At the PBE0-D3(BJ)//ωB97X-D3(BJ) level, the gas-phase dissociative ionization e⁻ + SiMe3(NHtBu) → SiMe2(NHtBu) + CH3⁺ + 2 e⁻ (remark: not checked against measurements) shows a thermochemical threshold energy at 0 K of 13.71 eV.